DFT results

Compound	System	Method	Remark	Adsorption energy (negative if bound) [eV]
EtSH adsorbed on amorphous SiO2 with 4.1 Si-CH3 per nm²	coverage 0.69 per nm², intact	CCSD(T)-corrected RPA+rSE//r²SCAN+rVV10	not checked against measurements; one small patch, and a learned potential made the glass	-0.48